Al7BN8 [Cm], Re_Al, an ordered alloy, on the 4b site with 4 N neighbours at a mean 1.90 Å by r²SCAN (remark: the spin is unsure) => m_loc(Re), q = +2, PAW-sphere projection 1.49 μB, m_loc(Re), q = +1, PAW-sphere projection 0.80 μB, m_loc(Re), q = -1, PAW-sphere projection 2.12 μB